Simulation summary

[LAK] Ag2HfSO6 (space group Fm-3m), at 10 GPa: calculated minimum vertical band gap = 3.339 eV